Crystal; Space group; System; Theory; Remark; Result
Ca2RhPt3Sn4; No. 115; neutral antisite platinum on the tin sublattice (site 2 of 3), 30-atom cell; HISS; -; electronic density of states near the Fermi level (within about 0.4 eV) 0.373 states/eV per atom
AuBi2Te; R-3m; -; N12; -; electronic density of states near the Fermi level (within about 0.4 eV) 0.593 states/eV per atom
Ga4Al2P4SbAs; No. 65; -; r²SCAN-L; -; electronic density of states near the Fermi level (within about 0.4 eV) 0.446 states/eV per atom
Zr3N2; No. 167; -; BLYP; -; electronic density of states near the Fermi level (within about 0.4 eV) 0.512 states/eV per atom
Zr2Co2Al; No. 71; neutral boron interstitial, 30-atom cell; PBEsol; -; electronic density of states near the Fermi level (within about 0.4 eV) 0.847 states/eV per atom
perovskite SrFeO3; -; substitutional rhodium on the iron site, 25% Rh; PBEsol+SOC; -; "electronic density of states near the Fermi level (within about 0.4 eV) 0.367 states/eV per atom; cell spin magnetic moment 11.2 μB; maximum atom-resolved spin moment 2.686 μB; maximum on-site orbital magnetic moment (absolute value) 0.024 μB"
MnNi3Te3Se; No. 160; -; MS1; -; electronic density of states near the Fermi level (within about 0.4 eV) 0.611 states/eV per atom
IrAl3; No. 194; substitutional indium on the iridium site, 12.5% In; TM; -; electronic density of states near the Fermi level (within about 0.4 eV) 0.242 states/eV per atom
Nb2W4PtAl; Pm; -; r²SCAN+rVV10; -; electronic density of states near the Fermi level (within about 0.4 eV) 0.901 states/eV per atom
TaW3Se8; No. 44; neutral antisite tantalum on the tungsten sublattice (site 2 of 2), 24-atom cell; LDA; -; electronic density of states near the Fermi level (within about 0.4 eV) 0.336 states/eV per atom
BaSi2; P6/mmm; Zn substituting for Si, 1 in 24; mTASK; -; electronic density of states near the Fermi level (within about 0.4 eV) 0.360 states/eV per atom
HfPd9Bi2; No. 123; -; r²SCAN+rVV10; -; electronic density of states near the Fermi level (within about 0.4 eV) 0.460 states/eV per atom
Y8Si5As; No. 82; neutral vacancy on the yttrium sublattice (site 2 of 2), 28-atom cell; HSE06; -; electronic density of states near the Fermi level (within about 0.4 eV) 0.264 states/eV per atom
Pd12Au3Sb; P4/mmm; neutral Au vacancy (site 1 of 2), 32-atom cell; GAM; -; electronic density of states near the Fermi level (within about 0.4 eV) 1.035 states/eV per atom
Pd8InGa2; No. 71; -; mBEEF; -; electronic density of states near the Fermi level (within about 0.4 eV) 0.418 states/eV per atom
2×2×2 charge-density-wave TiSe2; -; -; r²SCAN+D3(BJ); doubtful: the result may owe much to the strain of another method's geometry; electronic density of states near the Fermi level (within about 0.4 eV) 0.281 states/eV per atom
Mn2Ge; No. 194; substitutional silver on the manganese site (11-fold site), 25% Ag; HSE12s; -; "electronic density of states near the Fermi level (within about 0.4 eV) 0.272 states/eV per atom; near-EF spin polarization 1.06 %; cell spin magnetic moment 13.49 μB; maximum atom-resolved spin moment 4.665 μB"
Ti3VC2; No. 194; neutral antisite vanadium on the titanium sublattice (6-fold site), 48-atom cell; r2SCAN; doubtful: the cells may differ in a second way, such as a distortion that only some of them made, so their differences needn't come from the stated change; electronic density of states near the Fermi level (within about 0.4 eV) 0.650 states/eV per atom
AgCu5P; No. 123; substitutional oxygen on the phosphorus site, 1 in 4; vdW-DF2; -; electronic density of states near the Fermi level (within about 0.4 eV) 0.334 states/eV per atom
BaSrRhO3; No. 12; -; r2SCAN; -; electronic density of states near the Fermi level (within about 0.4 eV) 0.376 states/eV per atom
Sc4BiS2; No. 11; substitutional tin on the bismuth site, 1 in 4; PBEsol; -; electronic density of states near the Fermi level (within about 0.4 eV) 0.624 states/eV per atom
TiMo3S8; No. 25; neutral oxygen interstitial, 24-atom cell; OFR2; -; electronic density of states near the Fermi level (within about 0.4 eV) 0.235 states/eV per atom
BaAu6Si8; R-3; -; rev-vdW-DF2; -; electronic density of states near the Fermi level (within about 0.4 eV) 0.357 states/eV per atom
Zr2TaC2N; No. 156; substitutional boron on the carbon site (next to 3 Ta and 3 Zr), 1 in 8; HSE12; -; electronic density of states near the Fermi level (within about 0.4 eV) 0.192 states/eV per atom